DFT results

formula & case & method & remark & min. Zr-O bond distance [Å] & Zr-O bond length (max) [Å] & Zr–Cl bond length to the adsorbate [Å] \\
\hline
hydroxylated monoclinic ZrO$_2$ ($\bar{1}$11) facet with 4.5 μ-OH groups per nm² & surface Zr atom (bonded to 6 O, and to Cl of the adsorbate; 1.7 Å below the adsorbate-free surface's top heavy atom) beside reacted HfCp2Cl2 (split into C10H10ClHf (on O) and Cl (on Zr)), coverage 0.75 per nm² & r²SCAN+rVV10 & other products may be lower & 2.08 & 2.31 & 2.56 \\